First-principles data

- Tl5Cu14Se10 [#12]: r2SCAN absorptive part of the interband relative permittivity at 0.5 eV 3.4, absorptive part of the interband relative permittivity at 0.75 eV 2.2, absorptive part of the interband relative permittivity at 1 eV 3.3, absorptive part of the interband relative permittivity at 1.25 eV 4.9, absorptive part of the interband relative permittivity at 1.5 eV 6.3, absorptive part of the interband relative permittivity at 2 eV 9.7
- Cu10Si3 [#176]: r2SCAN absorptive part of the interband relative permittivity at 3 eV 14, absorptive part of the interband relative permittivity at 5 eV 6.8